Computed values

Calculations on Sr2SeS [R-3m] with r2SCAN+rVV10 yield a volume of 28.8 Å³/atom.